Computed values

nickel
functional: RPBE
θD from elastic constants: 479.8 K
expt.: Debye temperature 450 K (calorimetric, low-temperature limit)

TaTe₄Zr in No. 10
functional: PW91
density of states within about 0.2 eV of the Fermi energy: 0.539 states/eV per atom

Al₂As₅Ga₂In in No. 8
functional: DFT-r2SCAN
average electron effective mass: 0.07 m0

AsB₃Ga₃N₅ in No. 156, at 0.5 GPa
functional: r²SCAN+rVV10
volume change: -0.363 %

Mg5ZnS5Se in P2
functional: DFT-HSE06
calculated minimum direct energy gap: 4.107 eV

Ba₃Mo₄O₁₆Sr in No. 1, +1.5% biaxial strain in the (010) plane
functional: PET-OMAD-S (machine-learned potential)
strain-induced change in total energy: 2.192 meV per atom
direction-averaged in-plane stress σip (positive for tension): 1.469 GPa

FeLa₂O₆Ti in No. 225
functional: DFT-PBE
net magnetization: 0.21 μB/atom

Ge₃Si₅ in No. 215
functional: DFT-r2SCAN
calculated minimum direct energy gap: 0.702 eV